At the r²SCAN+rVV10 level, baddeleyite-type HfO2 (P21/c) containing compensating V_O on 3.12% of the O sublattice and 12.5% La (cation basis) that fills in turn neighboring cation planes whose normal is the polar phase's b axis (unstrained Hf28La4O62 supercell) shows a mean Z* of La of 4.26 e, a mean Z* of Hf of 5.11 e and a mean Z* of O of -2.58 e.